Computed values

compound, space group, case, functional, remark, result
SiCl3N(CH3)2/NiSi(111) with mixed Ni/Si termination, -, -, RPBE//rev-vdW-DF2, the same calculation in rev-vdW-DF2 missed its lab check, "surface binding energy of the adsorbate, E_b (negative if bound) 0.61 eV; formation energy with gas-phase CH4, NH3, SiH4, HCl and H2 molecules as reference 0.42 eV"
orthorhombic IrSi, Pnma, "isolated [001] nanowire with a diameter of 0.59 nm, made, 12 atoms/cell, cell formula Ir6Si6", RPBE on rescaled r2SCAN geometries, "partly reconstructed from the ideal cut; its moments gain little, and may vanish with more k-points", density of states at the Fermi level 0.420 states/(eV atom)
a-InGaZnO4 at a low density of 5.53 g/cm³, -, H on metal at interstitial H (charge -1), HSE06 on r2SCAN geometries, "such values missed their lab check, which had only other elements; a learned potential made the glass; some sites include a lasting rearrangement of the glass; most sites probably have a lower form", size of the quadrupole coupling C_Q of ²H (mean over the 6 sites where it's bonded to 2 In) 0.043 MHz; size of the quadrupole coupling C_Q of ²H (mean over the 6 sites where it's bonded to 1 In and 1 Zn) 0.056 MHz; size of the quadrupole coupling C_Q of ²H (mean over the 5 sites where it's bonded to 2 Zn) 0.059 MHz
amorphous indium gallium oxide (In:Ga = 2:1 in atomic ratio) with interstitial hydrogen, -, -, r2SCAN, a learned potential made the glass; not checked against measurements; the RPA puts such levels lower in energy, std. dev. among sites of the +1/-1 transition energy level (only hydride sites kept for q = -1) 0.20 eV
Si–C bond cleavage in the SiC or SiCO cluster model Si(OH)3-CH2SiH3 by OH⁻ in aqueous solution, -, "4 additional explicit water molecules, 1 M etchant, associative mechanism", PBE0-D3(BJ)/SMD//B3LYP-D4, "this method missed its lab check; the change with temperature is unreliable; B3LYP-D4 and ωB97M-V disagree, so the saddle may be misplaced", log10 of the Eyring rate constant per bond (s⁻¹) at 80 °C and 1 M etchant -3.3
adsorbate-free Cu(111), -, "C atom (bonded to 2 C and N) of intact adsorbed aniline, adsorption density 1.14 nm⁻²", r2SCAN ΔSCF on r2SCAN+rVV10 geometries, not checked against measurements, "core-level C 1s binding-energy shift (relative to C bonded to N and 2 C in gaseous aniline, after adding the adsorbate-free surface's work function) -0.68 eV; initial-state part of the C 1s shift (relative to C bonded to N and 2 C in gaseous aniline, after adding the adsorbate-free surface's work function) 1.99 eV; final-state (screening) part of the C 1s shift (relative to C bonded to N and 2 C in gaseous aniline, after adding the adsorbate-free surface's work function) -2.67 eV"
gas-phase electron-impact dissociative ionization e + CoOF2 → CoOF⁺ + F + 2e, -, -, ωB97M-V//ωB97X-D3(BJ), "not checked against measurements; unsure, as CCSD(T) disagrees; a ground state's spin is unsure; spin-contaminated", thermochemical threshold at 0 K 13.96 eV
the gas-phase dissociative electron attachment e⁻ + MnMe(CO)4 → Mn(CO)4⁻ + CH3, -, -, ωB97M-V//ωB97X-D3(BJ), not checked against measurements; far from the other functionals, thermochemical threshold at 0 K 0.38 eV